Q: What does PET-MAD-S 1.6 (machine-learned potential) give for AgMg2AlS4 (space group I-42m) (remark: without LO-TO splitting)?
A: The top optical phonon is 431 cm⁻¹.

Q: What does r²SCAN give for WCu (space group Pmmn)?
A: The density is 14.70 g/cm³, the mean distance to the nearest neighbour is 2.605 Å, the lattice constant a is 2.605 Å, the lattice constant b is 3.930 Å, the lattice constant c is 5.459 Å and the mean distance from the W site to its 12 nearest neighbours is 2.726 Å.

Q: What does r2SCAN-L give for CaMg₃O₂S₂ (space group C2)?
A: The mean electron mass is 0.31 electron masses.

Q: What does GGA-PBEsol give for TiPtSi (space group P6̄2m)?
A: The volume is 14.6 Å³ per atom.

Q: What does MACE-MPA-0 (machine-learned potential) give for TaNbTi₂C₂ (space group P3m1)?
A: The volume is 13.5 Å³ per atom.

Task: estimate the r²SCAN result for Ba6S5Te (space group C2/m).
Answer: density 4.409 g/cm³, mean distance to the nearest neighbour 3.185 Å, lattice constant a 8.011 Å, lattice constant b 13.87 Å, lattice constant c 8.000 Å and β of the conventional cell 109.5 °

Task: estimate the r²SCAN result for RbKGaF₅ (space group Pmmm).
Answer: mean electron mass 0.58 electron masses

Q: What does GGA-PBEsol give for CsAu₂RhCl₆ (space group R3̄) (remark: doubtful: the cell is unstable against strain in DFT)?
A: The elastic constant C11 is 16.05 GPa, the elastic constant C12 is 27.31 GPa, the elastic constant C13 is 14.54 GPa, the elastic constant C33 is 16.87 GPa and the elastic constant C44 is 3.88 GPa.